compound; space group; system; method; result
murdochite-type MnNi6O8; -; -; r2SCAN+U+rVV10; formation energy -1.36 eV per atom
Sc6As2S; C2/m; (310) surface; RPBE; adsorption energy of N by RPBE -3.22 eV